According to DFT (PBEsol), Ca₂PaB₆C₆ (Pbam) (remark: the magnetic order is undecided) has a net magnetic moment μ of 0.03 μB per atom.